formula  space group  system  functional  remark  isotropic ⁶⁹Ga hyperfine coupling a [MHz]  axial ⁶⁹Ga hyperfine coupling b (A∥ = a + 2b) [MHz]
GaP  -  Si-vacancy pair ($\mathrm{Si_{Ga}}$–$\mathrm{v_{P}}$), charge +1, spin 1/2, about Cs symmetry, nucleus: Ga with 3 P at 2.38 to 2.44 Å, 3.65 Å from the atom with the most spin, mean of 2 alike  r2SCAN on HSE06 geometries  this charge is never the stable one; the isotropic part lacks core polarization; in a test radical the isotropic part was over 25% off the all-electron value  386  16.9
wurtzite GaN  P63mc  Ca on Ga's site next to Cd on Ga's site, charge -1, spin 1/2, about Cs symmetry, nucleus: Ga with 4 N at 1.94 to 1.96 Å, 3.34 Å from the atom with the most spin  PBEsol on HSE06 geometries  the isotropic part lacks core polarization  -9.24  0.42
GaAs  -  O-Te pair ($\mathrm{O_{As}}$–$\mathrm{Te_{As}}$), charge +1, spin 1/2, about C1 symmetry, nucleus: Ga with 4 As at 2.45 Å, 4.05 Å from the atom with the most spin, the higher in isotropic coupling's size of 2 such  DD-PBE0 on HSE06 geometries  this charge is never the stable one; the isotropic part lacks core polarization  119  5.11
β-Ga$_2$O$_3$  No. 12  Zn-H pair ($\mathrm{Zn_{Ga}}$–$\mathrm{H_{i}}$), charge +1, spin 1/2, on the Ga site with 4 O at a mean 1.84 Å, about C1 symmetry, nucleus: Ga with 4 O at 1.81 to 1.86 Å, 3.3 Å from the atom with the most spin  r2SCAN on HSE06 geometries  the isotropic part lacks core polarization; in a test radical the isotropic part was over 25% off the all-electron value  -33.3  0.67